Simulation summary

Task: estimate the r2SCAN-D4//ωB97X-D3(BJ) result for the gas-phase dissociative electron attachment e⁻ + IrCp(cod) → IrCp⁻ + cod (cod: 1,5-cyclooctadiene) (remark: not checked against measurements).
Answer: 0 K thermochemical threshold energy 4.07 eV

Task: estimate the B2GP-PLYP-D3(BJ)//ωB97X-D3(BJ) result for the gas-phase dissociative electron attachment e⁻ + HfBr(NMe2) → HfBr + NMe2⁻ (remark: not checked against measurements; the spin-orbit correction may lower a closed shell slightly too much; spin-contaminated).
Answer: 0 K thermochemical threshold energy 3.81 eV

Q: What does PBE0-D3(BJ)//ωB97X-D3(BJ) give for the production of O2CH⁻ plus Mo(O2CH) by dissociative attachment of a free electron to vapor-phase Mo(O2CH)2 (remark: not checked against measurements)?
A: The 0 K thermochemical threshold energy is 1.92 eV.

Task: estimate the B2GP-PLYP-D3(BJ)//ωB97X-D3(BJ) result for the gas-phase ion-pair formation e⁻ + C2F5CH=CH2 → CH2CHCF2⁺ + CF3⁻ + e⁻ (parent molecule: 3,3,4,4,4-pentafluoro-1-butene) (remark: not checked against measurements).
Answer: 0 K thermochemical threshold energy 9.47 eV

Task: estimate the ωB97M-V//ωB97X-D3(BJ) result for the breakup of a free Mg(OAc) molecule into atomic magnesium and OAc⁻ on electron capture (remark: not checked against measurements).
Answer: 0 K thermochemical threshold energy 0.23 eV

Task: estimate the r2SCAN-D4//ωB97X-D3(BJ) result for dissociative electron capture by gaseous MoO2(NH2)2 to give MoO(NH2)2 + O⁻ (remark: not checked against measurements; a ground state's spin is unsure).
Answer: 0 K thermochemical threshold energy 5.63 eV

Task: estimate the r2SCAN-D4//ωB97X-D3(BJ) result for the gas-phase dissociative electron attachment e⁻ + Ag(dmae) → Ag⁻ + dmae (dmae: 2-dimethylaminoethoxo) (remark: not checked against measurements).
Answer: 0 K thermochemical threshold energy 0.68 eV

Q: What does PBE0-D3(BJ)//ωB97X-D3(BJ) give for the gas-phase dissociative electron attachment e⁻ + Co(CO)2(NO)(CNMe) → Co(CO)(NO)(CNMe)⁻ + CO (CNMe: methyl isocyanide) (remark: not checked against measurements; the double hybrid and the other functionals disagree)?
A: The 0 K thermochemical threshold energy is 0.23 eV.